Simulation summary

According to rev-vdW-DF2//r²SCAN+rVV10, the ligand transfer Cl* + Ga(CH3)3 → CH3* + GaCl(CH3)2, which hands CH3 to a top Hf atom (originally bonded to 4 O and 3 Cl) on chlorinated monoclinic HfO2(-111), with 9.2 Cl per nm² (1.31 nm² cell) (remark: r2SCAN+rVV10 missed its lab check on barriers; a lower path may exist; includes the strain of a crowded layer; the saddle may be that of another motion) has an energy barrier from the adsorbed state of 1.41 eV, a transition state energy with respect to the separated reactants of 0.99 eV and a highest overall barrier between any state and a later state, with the desorption step counted of 1.41 eV. According to HSE06-D3(BJ)//r²SCAN+rVV10 with a ωB97M-V cluster correction, the reaction O-H* + Pd(acac)2 → O-Pd(acac)* + Hacac (first ligand exchange) on low-cristobalite SiO2(101) carrying 4.9 single (Q³) SiOH groups per 100 Å² (periodic cell with a 1.63 nm² cross section) (remark: r2SCAN+rVV10 missed its lab check on barriers) has a reaction barrier with respect to the adsorbed initial state of 1.07 eV, a TS energy relative to isolated reactants of -0.55 eV and a reverse barrier height measured from the adsorbed product state of 0.35 eV. At the r²SCAN+rVV10 level, the reaction OH* + MeSO3H → O3SMe* + H2O (surface group's replacement) on hydroxylated TiO2 (anatase) (001), 4.7 terminal OH/nm^2 (1.28 nm² slab cell) (remark: not checked against measurements; a higher saddle may lie on the way; the saddle covers only a later part of the step) shows an activation barrier from the start of the path of 0.16 eV, an ETS relative to separated reactants of -1.26 eV and an energetic span δE, max(Ej − Ei) with state j after state i, desorption included of 0.89 eV. According to HSE06-D3(BJ)//r²SCAN+rVV10, the ligand transfer F* + CH3COCl → Cl* + CH3COF, which hands Cl to a top Zr atom (originally bonded to 6 F) on ZrF4 (β polymorph), (100) surface (lateral cell area of 1.54 nm²) (remark: r2SCAN+rVV10 missed its lab check on barriers; a higher saddle may lie on the way; a lower path may exist) has an energy barrier from the adsorbed state of 0.94 eV, a transition state energy with respect to the separated reactants of -0.24 eV, an activation energy of the reverse reaction, measured from an intermediate of 0.12 eV and a highest overall barrier between any state and a later state, with the desorption step counted of 1.20 eV. At the RPBE//r²SCAN+rVV10 level, the reaction AsH2C(CH3)3(g) → AsHC(CH3)3* + H* (dissociative adsorption) at the two atoms of one dimer (bare Ge and bare Ge) on chlorine-passivated (2×1) reconstruction of the germanium (001) surface, outside the reaction site (2.56 nm² slab cell) (remark: r2SCAN+rVV10 missed its lab check on barriers) shows an energy barrier measured from the adsorbed state of 0.97 eV, an ETS relative to separated reactants of 0.22 eV and an Ea,rev of 0.77 eV. At the r²SCAN+rVV10 level, the ligand transfer F* + In(CH3)3 → CH3* + InF(CH3)2, which hands CH3 to a top Hf atom (originally bonded to 6 F) on amorphous HfF4 (a-HfF4) (lateral cell area of 1.39 nm²) (remark: this method missed its lab check on barriers; no saddle was found; one site of one small amorphous model; the barrier from the intact adsorbed state is unknown) shows an activation barrier relative to the initial state of 0.00 eV and a highest overall barrier between any state and a later state, with the desorption step counted of 2.37 eV. At the RPBE//r²SCAN+rVV10 level, the ligand transfer F* + SiF3Cl → Cl* + SiF4, which hands Cl to a top Zn atom (originally bonded to 4 F and 1 O) on fluorinated wurtzite ZnO(10-10) with 11.9 F/nm² (lateral cell area of 1.34 nm²) (remark: r2SCAN+rVV10 missed its lab check on barriers; a higher saddle may lie on the way; other bonds change too; the saddle covers only a later part of the step; the saddle may be that of another motion; the surface is metastable, as it has a lower form) shows an activation energy from an intermediate of 0.19 eV and a transition state energy with respect to the separated reactants of 1.85 eV. At the r²SCAN+rVV10 level, the reaction O-H* + (O)2GaEt* → (O)3Ga* + C2H6 (later ligand exchange; following O-H* + GaEt3 → O-GaEt2* + C2H6 and then O-H* + O-GaEt2* → (O)2GaEt* + C2H6; the grafted Ga is bonded to two O and one OH of the surface) on hydroxylated α-Al2O3(0001), with 15.3 bridging OH per nm² (1.37 nm² cell) (remark: this method missed its lab check on barriers) shows an energy barrier of 1.56 eV and a reverse barrier height measured from the adsorbed product state of 1.24 eV.